Calculated properties

## Y(CN2)F (P21/m), N_F, atomic chemical potentials pinned by the products of host decomposition
r2SCAN with HSE06 band edges results
defect formation energy with E_F halfway between the VBM and CBM: 3.21 eV

## wurtzite zinc oxide, V_Zn–F_O complex
HSE06 results
remark: shallow levels aren't counted
highest stable q: 1 e
most negative thermodynamically stable charge state: -1 e

## β-tellurium dioxide (Pbca), (001)-oriented surface, a half layer of Te termination above a half layer of O, a half layer of O, a half layer of Te and Te
r2SCAN+rVV10 results
surface energy per unit area: 0.36 J m⁻²

## BaSb2F12 (P-1), O on F's site, site 2i at 0.13 0.46 0.85
r2SCAN+rVV10 with HSE06 band edges results
remark: further charges may be stable
(0/−) CTL above the VBM: 4.26 eV
(0/−) CTL below the CBM: 3.12 eV

## AgBiSCl2 (Cmcm), Bi_Ag
r2SCAN with HSE06 band edges results
remark: further charges may be stable
unpaired electron number in the q = +2 state: 0.00
unpaired electron number in the q = +1 state: 1

## tetragonal strontium magnesium molybdate, F_O, 8h site at (0.22, 0.29, 0)
r2SCAN with HSE06 band edges results
remark: further charges may be stable
zero-phonon transition energy for hole capture by the q = 0 defect: 2.88 eV
lattice reorganization energy λ (h⁺ capture, initial q = 0): 0.85 eV
average vibrational quantum for hole capture by a center of charge 0: 79 meV
lower limit of the Huang-Rhys parameter for hole capture at q = 0: 10.8
classical activation energy for non-radiative capture of a hole by the defect with charge 0: 1.21 eV
emission maximum assuming radiative hole capture by a center of charge 0: 2.03 eV

## Zr2CuSi4 (Cmcm), (001)-oriented surface, Zr2CuSi4 termination above Zr2CuSi4
r2SCAN results
surface energy per unit area: 1.83 J m⁻²

## CuNiCr2O8 (C2/m), (110)-oriented surface, O termination above Cr and 3 O
r2SCAN+U results
magnetization integrated within the sphere around each topmost Ni atom: 1.63 Bohr magnetons
magnetization integrated within the sphere around each topmost Cu atom: 0.61 Bohr magnetons

## platinum diselenide (R-3m), V_Pt[0], Pt-rich conditions
r2SCAN+rVV10 results
formation enthalpy: 3.41 eV

## cuprous oxide (Pn-3m), H_i–V_O complex
HSE06 results
remark: the atom fills the vacancy
pair binding energy for Fermi level at the valence band maximum (> 0 is attractive): 1.00 eV
pair binding energy for Fermi level in the middle of the gap (> 0 is attractive): 0.68 eV

## KZn4P3 (R-3m), K_i, under the most favorable growth conditions for the defect
r2SCAN with HSE06 band edges results
remark: further charges may be stable
defect formation energy with E_F halfway between the VBM and CBM: 3.15 eV

## AgCd2InSe4 (I-42m), V_Ag, under the most favorable growth conditions for the defect
r2SCAN+rVV10 with HSE06 band edges results
defect formation energy at the valence band maximum (q = +1): 1.40 eV
defect formation energy at the valence band maximum (q = 0): 1.06 eV
defect formation energy at the valence band maximum (q = -1): 1.13 eV